Computed values

The reaction Ge2H6(g) → GeH3* + GeH3* (dissociative adsorption) at the two atoms of one dimer (bare Ge and bare Ge) on otherwise H-covered Ge(001)-2×1 (2.56 nm² cell) was studied in RPBE//r²SCAN+rVV10 (remark: r2SCAN+rVV10 missed its lab check on barriers), where its Ea (relative to the adsorbed state) equals 0.74 eV, its transition-state energy relative to the separated reactants equals 0.98 eV and its maximum uphill energy along the reaction pathway, from any state to any later one equals 0.98 eV.

Within RPBE on rescaled rev-vdW-DF2 geometries, N diffusing outward at the Ru(0001) surface (1.7 N/nm², subsurface (≤ 2.15 Å deep) → surface, most stable site of each) is found to have an overall activation energy (no ZPE) of 0.52 eV.

Within PBEsol + Boltzmann transport with a constant mean free path, B2 MgLu (after r2SCAN structural relaxation) (remark: not checked against measurements) is found to have a transverse orbital magnetoresistance Δρ/ρ at Bλ = 100 T nm (averaged over three axes) of 0.75 %, a transverse orbital magnetoresistance Δρ/ρ at Bλ = 1000 T nm (averaged over three axes) of 19 %, an orbital Δρ∥/ρ0 averaged over three axes at Bℓ = 100 T·nm of 0.37 % and an orbital Δρ∥/ρ0 averaged over three axes at Bℓ = 1000 T·nm of 6.7 %.

Mn_i in diamond cubic elemental silicon in Fd-3m (charge 0, spin 3/2, about C3v symmetry, nucleus: Si with 4 Si at 2.34 to 2.40 Å and 1 Mn at 2.78 Å, 2.78 Å from the atom with the most spin, mean of 3 alike) was studied in DD-PBE0 on HSE06 geometries (remark: the isotropic part lacks core polarization), where its Fermi-contact hyperfine coupling a for silicon-29 equals -2.91 MHz and its ²⁹Si anisotropic hyperfine parameter b (with A∥ = a + 2b) equals 0.50 MHz.

Within transition-state theory on optB88-vdW//r²SCAN+rVV10 (no better than guessing on published processes), the initial uptake of MoCl5 with no inhibitor on wurtzite CoO(0001) with 5.7 bridging OH per nm² (a model of cobalt's native oxide) versus amorphous SiO2 with 4.1 OH per nm² (partial pressure of the precursor: 10 Pa) (remark: r2SCAN+rVV10 missed its lab check on sticking probabilities; first steps on ideal surfaces, not a film's selectivity; one patch of a glass that a learned potential made; the slab has a lower form; this approach missed its lab check on selectivity; this method nearly closes the oxide's gap; uptake on SiO2 may be too low; uptake on oxidised Co may be too high) is found to have a base-10 logarithm of the oxidized-Co-to-SiO2 uptake rate ratio at 250 °C of 0.0, a base-10 logarithm of the oxidized-Co-to-SiO2 uptake rate ratio at 400 °C of 0.4 and a base-10 logarithm of the oxidized-Co-to-SiO2 uptake rate ratio at 550 °C of 1.0.

Within scalar-relativistic r²SCAN, an isolated pair of neutral Ti and Ag atoms (lowest electronic state found) is found to have an ε_HOMO(R = 0.25 Å) of -1.88 eV, an ε_HOMO(R = 0.3 Å) of -3.69 eV, an ε_HOMO(R = 0.35 Å) of -3.44 eV, an ε_HOMO(R = 0.4 Å) of -3.19 eV, an ε_HOMO(R = 0.45 Å) of -3.00 eV and an ε_HOMO(R = 0.5 Å) of -2.68 eV.

A free-standing 1.82 nm thick (111) film of Mo in Im-3m (20 atomic layers, 300 K, current along [1-21]) was studied in r2SCAN (remark: not checked against measurements), where its width-normalized ballistic conductance at ΔEF = -0.2 eV equals 12.1 G₀/nm, its width-normalized ballistic conductance at ΔEF = -0.1 eV equals 8.49 G₀/nm, its width-normalized ballistic conductance at ΔEF = +0.1 eV equals 10.4 G₀/nm and its width-normalized ballistic conductance at ΔEF = +0.2 eV equals 10.8 G₀/nm.

Within scalar-relativistic r²SCAN, a free pair of neutral phosphorus and iron atoms (lowest-lying state found, central collision (b = 0), energy in the centre-of-mass frame) (remark: not checked against measurements) is found to have a minimum approach distance at an energy of 1000 eV of 0.4597 angstrom and a minimum approach distance at an energy of 3000 eV of 0.3046 angstrom.

Within harmonic transition-state theory on rev-vdW-DF2, the reaction Al(acac)(CH3)* → Al(acac)* + CH3* on Al-terminated θ-CuAl2(001) precovered with 10.9 O per nm² (1.46 nm² cell, acac: acetylacetonate) (remark: this method missed its lab check on clean surfaces' barriers; the surface itself rearranges; the layer rearranges into a lower form than its reference; an adsorbed state may be short-lived; the layer has a lower arrangement that the search missed; the barrier may be too high, as the path starts above the reactants' lowest state; counts from the reactant's rearranged layer; the top may be too high, as its layer is in a higher form than the reactant's; may include a further rebuilding of the surface; the path may rise further; only an estimate, as no saddle converged) is found to have a log10 of the reverse rate constant in s⁻¹ at 300 °C, per site at unit coverages of -8.8.

Within scalar-relativistic PBE0, a free pair of neutral chromium and indium atoms (lowest electronic state found, relative to the separated-atom limit) (remark: not checked against measurements) is found to have a two-body interaction energy at 0.6 Å separation of 1045.0 eV, a two-body interaction energy at 0.7 Å separation of 591.0 eV, a two-body interaction energy at 0.8 Å separation of 356.8 eV, a two-body interaction energy at 0.9 Å separation of 227.5 eV, a two-body interaction energy at 1 Å separation of 150.6 eV and a two-body interaction energy at 1.1 Å separation of 101.5 eV.

Within optB88-vdW//rev-vdW-DF2, the reaction Rh(Me-amd)(CO)2* → Rh(Me-amd)(CO)* + CO* on Al/Rh-terminated RhAl(110) (Me-amd: N,N'-dimethylacetamidinate) (remark: this method puts whole depositions too far uphill) is found to have a reaction energy for separately adsorbed reactants and products of -0.68 eV.

the electron-induced cleavage of a free InCl(AsH3) molecule into neutral InCl, the AsH3⁺ fragment ion and 2 outgoing electrons was studied in CCSD(T)//ωB97X-D3(BJ) (remark: not checked against measurements), where its thermochemical onset at 0 K equals 9.82 eV.

The initial uptake of bis(ethylcyclopentadienyl)ruthenium after the inhibitor acetic acid (100 Pa; a layer with a one-molecule gap in each cell wherever it stays) on adsorbate-free Ru(0001) paired with hydroxylated monoclinic-phase ZrO2(-111) bearing 4.5 bridging OH per square nanometre (partial pressure of the precursor: 10 Pa) was studied in transition-state theory on r²SCAN+rVV10 (no better than guessing on published processes) (remark: this method missed its lab check on sticking probabilities; first steps on ideal surfaces, not a film's selectivity; this approach missed its lab check on selectivity; uptake on Ru(0001) is rough; uptake on ZrO2 may be too low), where its log10[uptake rate on Ru(0001) / uptake rate on ZrO2] at 150 °C equals 21.2, its log10[uptake rate on Ru(0001) / uptake rate on ZrO2] at 250 °C equals 17.2 and its log10[uptake rate on Ru(0001) / uptake rate on ZrO2] at 350 °C equals 14.5.

an unsupported 5-cation-layer ZrO2 (110) slab cleaved from the tetragonal P42/nmc phase (clean slab with symmetry constraints, indexed to a 3.6 × 3.6 × 5.2 Å bulk cell) was studied in r²SCAN+rVV10 (remark: not checked against measurements; keeps its phase only while its symmetry is held), where its effective coordination number (ECN) in cation layer 1 from the surface, top and bottom averaged equals 5.0, its effective coordination number (ECN) in cation layer 2 from the surface, top and bottom averaged equals 6.3 and its effective coordination number (ECN) in cation layer 3 from the surface, top and bottom averaged equals 6.3.

gaseous SiBr(OMe)3 was studied in PBE0-D3(BJ), where its molecular dipole moment equals 0.20 D, its HOMO energy level equals -8.30 eV, its calculated frontier orbital energy gap equals 8.09 eV, its zero-point vibrational energy (ZPVE) equals 342.8 kJ mol⁻¹, its standard-state entropy at 298 K equals 454 J/(mol K) and its strongest IR band position (harmonic) equals 1157 cm-1.

Within transition-state theory on rev-vdW-DF2//r²SCAN+rVV10, the reaction N-H* + SiHCl3 → N-SiHCl2* + HCl on amorphous Si2N2O with 1.7 NH2, 3.4 OH and 3.4 NH per nm² (1.18 nm² cell, gas at 10 Pa) (remark: this method missed its lab check on sticking probabilities; includes a surface proton's move; its edge-sharing tetrahedra may be unusually reactive; one patch of a glass that a learned potential made; the product isn't quite the equation's; the slab has a lower form; with estimated vibrations) is found to have a base-10 logarithm of the per-site net rate in s⁻¹ at 150 °C, assuming no competing reactions of -2.2, a base-10 logarithm of the per-site net rate in s⁻¹ at 250 °C, assuming no competing reactions of -1.9, a base-10 logarithm of the per-site net rate in s⁻¹ at 350 °C, assuming no competing reactions of -1.6 and a base-10 logarithm of the per-site net rate in s⁻¹ at 450 °C, assuming no competing reactions of -1.5.